Calculated properties

We ran PBEsol on HSE06 geometries on interstitial Rh in wurtzite gallium(III) nitride (charge +2, spin 1/2, about Cs symmetry, nucleus: Ga with 4 N at 1.82 to 2.07 Å and 1 Rh at 2.29 Å, 2.29 Å from the atom with the most spin) and found that its CQ(⁶⁹Ga) is -66.5 MHz and its Voronoi spin population of the atom is -0.002 electrons.
We ran DD-PBE0 on HSE06 geometries on a C–Li defect pair (C_O–Li_Ga) in β-gallia (charge +1, spin 1/2, on the Ga site with 6 O at a mean 2.00 Å and the O site with 4 Ga at a mean 2.01 Å, about Cs symmetry, nucleus: Ga with 4 O at 1.82 to 1.90 Å, 2.94 Å from the atom with the most spin, mean of 2 alike) (remark: this charge is never the stable one) and found that its CQ(⁶⁹Ga) is 17.0 MHz and its Voronoi spin population of the atom is 0.016 electrons.